First-principles data

RPBE gives B2 ZnRh (remark: not checked against measurements) a ρλ at constant λ of 7.59 ×10⁻¹⁶ Ω m².